At the rev-vdW-DF2 level, solid Ru(C7H4BrO2)(acac)2 (C7H4BrO2 has SMILES O=c1ccc(Br)ccc1[O-]) (molecular crystal, space group P21, 2 formula units per primitive cell) shows an average Ru–O bond length of 2.007 angstrom, a closest approach of oxygen and hydrogen atoms in different molecules of 2.35 angstrom, a shortest intermolecular C···C distance of 3.24 angstrom, a closest approach of oxygen and carbon atoms in different molecules of 3.03 angstrom and a closest approach of ruthenium and carbon atoms in different molecules of 4.19 angstrom.

According to HSE06+D3(BJ)//r2SCAN+rVV10, a single Cu adatom on bare rutile TiO2(110) (remark: the same calculation in r2SCAN+rVV10 missed its lab check on metal adatoms; the program warned about an electronic state; may depend on the cell and k-mesh; depends on the slab's thickness) has an energy of adsorption from the free atom (negative for stable adsorption) of -1.451 eV.

At the rev-vdW-DF2 on r2SCAN+rVV10 geometries level, Pt single atom on defective free-standing 1H-MoSe2 monolayer with a four-atom vacancy (1 Mo + 3 neighbouring Se) cut from the upper side (remark: the same calculation in r2SCAN+rVV10 missed its lab check) shows an E_ads at the most favorable site, referenced to the isolated atom, positive for binding of 6.47 eV and an energy at the most stable site relative to an adatom on the pristine sheet of -3.52 eV.

At the PBEsol + Landauer transport level, Mn_Mo at the (112)[1-10] STGB in C11b MoSi2 (2.44 solute atoms per nm²) (remark: the same calculation in r2SCAN missed its lab check on pure metals' clean boundaries; what a magnetic solute adds depends strongly on the functional; the functionals differ on the solute's moment; may not be converged; sensitive to the cell, as the crystal has few channels) shows a spin-up specific resistance of 68.0 fΩ m² and a specific resistance, ↓ spin channel only of 30.1 fΩ m².

At the r²SCAN level, the fcc Cu(111) / about 20 Å of melt-quenched TaN / fcc Cu(111) junction (the lowest in energy of 3 small samples, listed from the bottom up, close-packed rows parallel, the two leads aligned) (remark: a learned potential made the glass) shows a mean net atomic charge of interlayer N (Bader analysis) of -1.69 e and a mean net atomic charge of interlayer Ta (Bader analysis) of 1.74 e.

At the RPBE-D3//r2SCAN+rVV10 level, adsorption system of BCl3 on hydroxylated Y2O3(111) (bixbyite), 3.1 bridging OH nm^-2 (coverage 0.52 per nm², intact) (remark: not checked against measurements) shows an E_slab+ads − E_slab − E_ads,free of -2.95 eV.

According to GGA-PBEsol, rs-GaN with 12.5 cation% Mg and 12.5 cation% Ti (stress-free, one quasi-random Ga36Mg6Ti6N48 cell) (remark: not checked against measurements) has an a-axis lattice parameter of 4.238 angstrom.

According to r²SCAN, an O atom (bonded to 3 In and 1 Zn; 3.22 Å from the defect) at interstitial H (charge -1; as H on metal; nearest metals Zn at 1.7 Å, In at 1.8 Å, Ga at 2.5 Å, Zn at 3.3 Å and Zn at 3.3 Å) in InGaZnO4 quenched into the amorphous state at 270 K ps⁻¹ (remark: such values missed their lab check; a learned potential made the glass; usually not the lowest form at this charge) has a ¹⁷O NMR quadrupolar coupling parameter C_Q of -1.22 MHz and a quadrupolar asymmetry of 0.75.